First-principles data

LiFeZr2O6 (space group R3)
functional: HSE
theoretical electronic band gap: 3.85 eV

Zr2Nb2Cu (space group I4/mmm)
functional: DFT-LDA
theoretical electronic band gap: 0.00 eV

FrKBr2 (space group R-3m)
functional: r²SCAN
theoretical electronic band gap: 4.55 eV

InGaS2 (space group I4/mcm)
functional: Hartree-Fock
remark: doubtful
theoretical electronic band gap: 5.14 eV

MgPt2In (space group P4/mmm)
functional: vdW-DF-cx
theoretical electronic band gap: 0.00 eV

CaAlSnH (space group P3m1)
functional: HSE
theoretical electronic band gap: 0.92 eV

Sc2Cd (space group P63/mmc)
functional: r²SCAN
theoretical electronic band gap: 0.00 eV

Ra2AsI (space group R-3m)
functional: DD-r²SCANH
theoretical electronic band gap: 2.46 eV